Simulation summary

HSE06 run on HfAgGe2 (P4/nmm), (101) surface, 3.6 Å film (remark: doubtful: it includes the strain energy of another functional's geometry) finished: surface energy = 1.43 J/m²
HSE06 run on MgAg2GeO4 (I-4), (100) facet, 7.5 Å film (remark: doubtful: it includes the strain energy of another functional's geometry) finished: surface energy = 1.01 J/m²
r2SCAN run on TaNb2W3 (P4/mmm), (110) facet, 4.5 Å film finished: surface energy = 2.98 J/m²
PBEsol run on Au2Zn2Al (Cmc21), (100) facet, 8.7 Å film finished: surface energy = 1.12 J/m²
r2SCAN run on TiRu6Al5 (Cmmm), (010) facet, 12.7 Å film finished: surface energy = 2.42 J/m²
HSE03+SOC run on CsAuTe (Pmma), (001) surface, 21.8 Å film (remark: doubtful: it includes the strain energy of another functional's geometry) finished: surface energy = 0.07 J/m²
r2SCAN+SOC run on Ti2W (I4/mmm), (110) surface, 6.8 Å film finished: surface energy = 2.30 J/m²
LDA run on Ba2SrTaO6 (C2/m), (010) surface, 6.0 Å film (remark: doubtful: it includes the strain energy of another functional's geometry) finished: surface energy = 0.97 J/m²